At the DFT-HSE06 level, the complex formed by a H interstitial and a lattice vacancy in diamond cubic silicon in Fd$\bar{3}$m, No. 227 (charge 0, spin 1/2, about Cs symmetry, nucleus: Si with 4 Si at 2.34 to 2.38 Å, 5.95 Å from the atom with the most spin, mean of 2 alike) (remark: the isotropic part lacks core polarization) shows an isotropic ²⁹Si hyperfine parameter A$_{iso}$ of -15.3 MHz and an anisotropic ²⁹Si hyperfine constant b (A∥ = a + 2b) of -2.98 MHz. According to PBEsol on HSE06 geometries, the complex formed by a N interstitial and a N interstitial in 4H-silicon carbide (4H polytype, charge +1, spin 1/2, about C1 symmetry, nucleus: Si with 4 C at 1.85 to 1.90 Å, 2.77 Å from the atom with the most spin) (remark: this charge is never the stable one; the isotropic part lacks core polarization) has an isotropic ²⁹Si hyperfine parameter A$_{iso}$ of -99.0 MHz and an anisotropic ²⁹Si hyperfine constant b (A∥ = a + 2b) of -12.6 MHz. According to DFT-HSE06, Al on Si's site next to interstitial Cu in alpha-quartz SiO2 in P3221 (charge +1, spin 1/2, about C1 symmetry, nucleus: Si with 4 O at 1.59 to 1.64 Å, 2.8 Å from the atom with the most spin) (remark: the isotropic part lacks core polarization) has an isotropic ²⁹Si hyperfine parameter A$_{iso}$ of 2.81 MHz and an anisotropic ²⁹Si hyperfine constant b (A∥ = a + 2b) of 0.55 MHz. According to DD-PBE0 on HSE06 geometries, B on Si's site next to C on Si's site in beta-Si3N4 in P63/m (charge +1, spin 1, about Cs symmetry, nucleus: Si with 4 N at 1.73 to 1.75 Å, 3.15 Å from the atom with the most spin, mean of 2 alike) (remark: the isotropic part lacks core polarization) has an isotropic ²⁹Si hyperfine parameter A$_{iso}$ of 3.14 MHz and an anisotropic ²⁹Si hyperfine constant b (A∥ = a + 2b) of -0.50 MHz.